Computed values

[r²SCAN] CoAsS (cobalt arsenic sulfide) (Pbca, orthorhombic): calculated minimum vertical gap between the valence and conduction bands = 1.04 eV
[r²SCAN] Sc₃Zr₃TaN₈ (C2/m, monoclinic): shear modulus of elasticity = 161 GPa, E-modulus = 388 GPa
[r²SCAN+rVV10] Cd2ZnAs6 (F222): average volume per atom = 24 Å^3/atom
[r²SCAN] NaAl₄W₃Re₄O₂₇ (P2₁, monoclinic), wavelength: 633, thickness: 10: lowest plasma energy ħω_p over all polarisations = 0.02 eV, principal plasma energy ratio ħω_p,mid/ħω_p,max = 0.98, photon-energy span of the optically clear window above the lowest-lying plasmon mode = 1.04 eV, reflectivity at 633 nm = 32 %, localized surface plasmon resonance quality factor −ε_1/ε_2 at 633 nm = 0.00, lightness index L* = 28
[r²SCAN+rVV10] Cu3PSe2S2 (Pmn21): enthalpy of formation = -0.3 eV per atom
[HSE06] CaLu₂O₄ (Fd-3m, cubic), temperature: 300: lattice thermal conductivity along the c axis at 300 K (BTE, HSE06) = 14.85 W m-1 K-1
[r²SCAN] Mo2I (P-3m1): transport spin polarisation P_t (negative for minority spin) = 0.00 %, ħω_p (minimum over directions) = 5.51 eV, plasma frequency maximized over polarization directions = 7.18 eV, resistivity × mean free path (ρλ) = 7.3 10⁻¹⁶ Ω m², minimum ρλ over the transport axes = 6.5 10⁻¹⁶ Ω m², resistivity–mean free path product along the least favorable axis = 10.0 10⁻¹⁶ Ω m²
[r²SCAN] type-I clathrate Ba₄Cu₃Si₂₀(211) surface: specific surface energy = 0.9 J/m²
[strained cells' stresses (r²SCAN)] Ag₂CdSnSe₄ (I-4, tetragonal), temperature: 300, bands: hse06, carriers: holes, doping: 19: longitudinal (P-wave) modulus fed into AMSET = 66 GPa
[r²SCAN] LiCaCuSiS₄ (P2₁/c, monoclinic): ε_∞ = 5.10, lowest optical phonon frequency ω_opt(Γ) = 50 cm⁻¹, maximum zone-center phonon frequency with LO-TO splitting = 575 cm⁻¹
[HSE06] Zn₄TeS₃ (I-42m, tetragonal): calculated minimum vertical gap between the valence and conduction bands = 2.74 eV
[r²SCAN] Li2PtH2 (I4/mmm): enthalpy of formation = -0.6 eV per atom